According to r²SCAN+U, Co4Cu3BiO12 (Im-3, cubic) has an effective mass of electrons of 2.20 m_e.
According to DFT (r2SCAN), ZnAgF3 (R-3c, rhombohedral) has an effective mass of electrons of 0.44 m_e.
According to DFT (r2SCAN), TlRa2BiO6 (I4/m) has an effective mass of electrons of 0.76 m_e.
According to r²SCAN+U, AlCrMoO6 (P42nm) has an effective mass of electrons of 2.30 m_e.